* silver(II) fluorosulfate (AgS2O6F2) in P-1, no. 2: r²SCAN+rVV10 elastic constant (C44) 13.6 GPa, elastic constant (C55) 10.1 GPa, elastic constant (C66) 9.4 GPa, elastic constant (C14) 7.2 GPa, elastic constant (C15) 1.7 GPa, elastic constant (C16) -0.9 GPa